r²SCAN predicts that ordered Mg0.25Cd0.75S (space group P-43m) has a theoretical bandgap energy of 2.12 eV.
PET-MAD-S 1.6 (machine-learned potential) predicts that Zr2TiN (space group Immm) (same cell size and shape as HfZr2N) (remark: without LO-TO splitting) has a highest optical phonon frequency at Γ of 551 cm⁻¹.